Compound; Space group; System; Functional; Result
SnSbPS6; R3; Sn-site In, 1-in-4 replacement; PBE+D3(BJ); "a 6.213 angstrom; unit-cell edge length c 19.59 angstrom; ⟨dNN⟩ (dopant site, 6-fold coordination) 2.670 angstrom; relative change in volume per atom -0.929 %"
CuAu-I ordered InGaAs2; P-4m2; As-site Se, 1-in-16 replacement; PBE; "a 4.234 angstrom; unit-cell edge length c 6.010 angstrom; ⟨dNN⟩ (dopant site, 4-fold coordination) 2.699 angstrom; relative change in volume per atom 1.148 %"
SnPbSTe; R3m; Te-site Cl, 14.3% Cl-doped; PBE; "a 4.396 angstrom; unit-cell edge length c 21.67 angstrom; ⟨dNN⟩ (dopant site, 6-fold coordination) 3.272 angstrom; relative change in volume per atom 0.527 %"
GeSiN2O; Cm; Cl substituting for O (next to 2 Si), 1 in 6; PBEsol; "a 5.660 angstrom; unit cell dimension b 9.462 angstrom; unit-cell edge length c 5.016 angstrom; ⟨dNN⟩ (dopant site, 2-fold coordination) 2.248 angstrom; relative change in volume per atom 4.790 %"
Li4Mg3Cd; R-3m; Mg-site Cu (8-fold site), 1-in-12 replacement; r²SCAN; "a 4.718 angstrom; unit-cell edge length c 23.09 angstrom; ⟨dNN⟩ (dopant site, 8-fold coordination) 2.761 angstrom; relative change in volume per atom -2.778 %"
Pt4NiSi5; P3m1; Au substituting for Pt (site 2 of 4), 1 in 12; PBE; "a 3.800 angstrom; unit-cell edge length c 12.89 angstrom; ⟨dNN⟩ (dopant site, 8-fold coordination) 2.645 angstrom; relative change in volume per atom 0.763 %"
YSc2InN4; I-4m2; Sn substituting for In, under -0.75% of biaxial strain in the (001) plane, 1 in 5; PBEsol; "a 4.591 angstrom; unit-cell edge length c 9.252 angstrom; ⟨dNN⟩ (dopant site, 6-fold coordination) 2.280 angstrom; relative change in volume per atom -0.298 %"
GaAl3As4; Pm; Ga-site In, 1-in-4 replacement; PBE; "a 6.685 angstrom; unit cell dimension b 4.065 angstrom; unit-cell edge length c 7.037 angstrom; ⟨dNN⟩ (dopant site, 4-fold coordination) 2.640 angstrom; relative change in volume per atom 1.323 %"